Computed values

1. gold copper indium sulfide (AuCu₂InS₄) (space group I4̄2m): HSE06 (remark: doubtful: the average over energy may be far from the value at the Fermi level itself, and can even change the other way) DOS within ~0.4 eV of E_F 0.480 states/eV per atom
2. BaAl2Ge2 (space group I4/mmm), Si substituting for Ge, 1 in 10: r2SCAN DOS within ~0.4 eV of E_F 0.207 states/eV per atom